DFT results

| Formula | Symmetry | Method | Calculated electronic band gap [eV] |
|---|---|---|---|
| cubic indium(I) chloride (InCl) | Fm-3m, no. 225 | GGA-PBEsol | 1.0 |